First-principles data

[r²SCAN+rVV10] CoCp(CO)2 adsorbed on bare TiN(100), molecularly adsorbed at 0.86 per nm² (remark: partly dissociated, with a bond stretched by over 18%): closest bonding distance of adsorbate C to surface Ti = 2.63 Å, largest-magnitude change in Co-C bond length on adsorption (signed) = 2.366 Å, largest-magnitude change in C-H bond length on adsorption (signed) = 0.042 Å, maximum adsorption-induced C–C bond length change = -0.035 Å